Computed values

Q: What does rev-vdW-DF2 give for an ordered monolayer of the phosphonic acid C10H6F17O3P (R-PO(OH)2 → RPO3H* + ½ H2, R = 1H,1H,2H,2H-perfluorodecyl) on (0001) face of bare titanium (grafting density 3.37 molecules/nm², 1 per simulation cell) (remark: this kind of calculation missed its lab check; r2SCAN+rVV10's magnetism here may be an artefact; such tilts were far too large; a packing with broken molecules is lower, so the layer may not last; without spin, though the layer may be magnetic)?
A: The chain tilt with respect to the substrate normal is 34 deg.